Within optB88-vdW, a neutral Ta interstitial (Ta<sub>i</sub>) in TaBSe in R-3m (24-atom cell) is found to have a density of states within about 0.4 eV of the Fermi level of 0.418 states/eV per atom.
Within DFT (PBEsol), Si-site Li (LiSi) in SiO<sub>2</sub> in P6<sub>3</sub>22 (1 in 12) is found to have a net spin moment of the cell of 3 μB and a largest spin moment on one atom of 0.494 μB.
Within r2SCAN+SOC, the (001) surface of IrPt in I41/amd (11.6 Å film) is found to have a work function of 5.66 eV.
Within HSE06 hybrid DFT, Se-site Cl (ClSe) (site 3 of 3) in Mg<sub>2</sub>Zn<sub>4</sub>S<sub>3</sub>Se<sub>3</sub> in Pm (1 in 6) is found to have a substitution energy of 1.56 eV.
Ga<sub>2</sub>Se<sub>3</sub>S<sub>2</sub> in Cm was studied in DFT-LDA (remark: doubtful: it includes the strain energy of another functional's geometry), where its energy of mixing from Ga2Se5 and Ga2S5 in the I4/m structure equals 3.512 meV/atom.
The (001) surface of Sr2Pd in Pnma (4.8 Å film) was studied in DFT (PBEsol), where its surface energy equals 0.31 J/m².
Within optB86b-vdW, WRu<sub>3</sub> (100) in I4/mmm (9.5 Å film) is found to have a density of states within about 0.2 eV of the Fermi level of 1.021 states/eV per atom.
Within HSE06 hybrid DFT, Y<sub>3</sub>Fe<sub>2</sub>Ge<sub>7</sub> in P2/m is found to have a density of states within about 0.4 eV of the Fermi level of 0.424 states/eV per atom.